At the PBEsol on HSE06 geometries level, a substitutional arsenic impurity at the germanium site adjacent to a substitutional nitrogen impurity at the oxygen site in rutile GeO₂ (charge +1, spin 1/2, about Cs symmetry, nucleus: O with 3 Ge at 1.87 to 1.91 Å, 2.69 Å from the atom with the most spin, mean of 2 alike) shows a ¹⁷O isotropic hyperfine coupling constant of -3.58 MHz, an A_dip(¹⁷O) (A∥ = A_iso + 2A_dip) of -4.84 MHz, an e²qQ/h for ¹⁷O of 7.49 MHz and a site spin magnetisation (Voronoi-cell integration) of 0.027 electrons. According to r2SCAN on HSE06 geometries, Al on Zr's site next to a vacancy of O in HfZrO4 (space group Pc) (polar orthorhombic phase, Hf and Zr in alternate (001) planes, charge 0, spin 1/2, on the O site with 2 Hf and 2 Zr at a mean 2.19 Å, about C1 symmetry, nucleus: O with 2 Hf at 2.04 to 2.17 Å and 1 Zr at 2.11 Å, 3.5 Å from the atom with the most spin) (remark: in a test radical the isotropic part was over 25% off the all-electron value) has a ¹⁷O isotropic hyperfine coupling constant of -6.90 MHz and an A_dip(¹⁷O) (A∥ = A_iso + 2A_dip) of -2.40 MHz. At the PBEsol on HSE06 geometries level, a substitutional scandium impurity at the zirconium site adjacent to a substitutional tantalum impurity at the zirconium site in monoclinic ZrO₂ (charge +1, spin 1/2, about C1 symmetry, nucleus: O with 3 Zr at 2.06 to 2.16 Å, 2.73 Å from the atom with the most spin) shows a ¹⁷O isotropic hyperfine coupling constant of -2.94 MHz, an A_dip(¹⁷O) (A∥ = A_iso + 2A_dip) of -9.35 MHz and a site spin magnetisation (Voronoi-cell integration) of 0.059 electrons. According to r2SCAN on HSE06 geometries, Ta on Hf's site next to interstitial H in HfO2 (space group Pca21) (charge -1, spin 1/2, about C1 symmetry, nucleus: O with 1 Ta at 2.13 Å and 3 Hf at 2.19 to 2.25 Å, 2.13 Å from the atom with the most spin) (remark: the electron may be partly the host's own; in a test radical the isotropic part was over 25% off the all-electron value) has a ¹⁷O isotropic hyperfine coupling constant of -3.20 MHz and an A_dip(¹⁷O) (A∥ = A_iso + 2A_dip) of -4.10 MHz.